First-principles data

Crystal & Case & Functional & Remark & Surface-normal component of the infrared intensity per cell [km/mol] \\
\hline
(2×2)-O/Ir(111), 0.25 ML in fcc hollow sites & band of the C-C stretch of CH bonded to two C and Ir (mixed with the bend of CH bonded to two C and Ir; the higher in wavenumber of 2 such; one mode per cell) at the reacting site after the step RuCp2 → Ru(C5H5)* + C5H5*, simulation cell of 1.0 nm² & DFT (PBEsol) & not checked against measurements; the product may have lower forms & 0.0 \\
Si(100)-(2×1) with the dangling bond of each dimer atom saturated by H & band of the antisymmetric C-H stretch of CH2 bonded to C and N (3 modes per cell) at the reacting site after the step Si-H* + Hf(NEt2)4 → Si-Hf(NEt2)3* + HNEt2, simulation cell of 1.2 nm² & DFT (PBEsol) & not checked against measurements; the product may have lower forms & 19 \\